Simulation summary

Crystal & Symmetry & Theory & Result \\
\hline
MgInGa$_{6}$ & P4/mmm, no. 123 & r2SCAN meta-GGA & bare plasma frequency ω$_{pl}$ 8.79 eV; rms electron group velocity at E$_{F}$ 12.2 ×10⁵ m/s; bulk resistivity × electron mean free path 8.30 ×10⁻¹⁶ Ω m²; ω$_{p}$,min 8.37 eV; maximum Drude plasma frequency 9.00 eV; resistivity–mean free path product along the best axis 7.95 ×10⁻¹⁶ Ω m² \\
RbIBr$_{3}$ & Pmmn, no. 59 & r²SCAN+rVV10 & formation energy from the elements -0.82 eV per atom \\
C$_{16}$H$_{16}$N$_{2}$O$_{4}$ & P$\bar{1}$, no. 2 & r²SCAN+rVV10 & ΔE$_{hull}$ 163 meV/atom; crystal binding energy relative to isolated atoms 5.05 eV per atom; calculated density 1.52 g/cc \\
VCo5Al4 & P4/mmm & r2SCAN meta-GGA & largest sphere-integrated spin magnetic moment 1.25 μ_B \\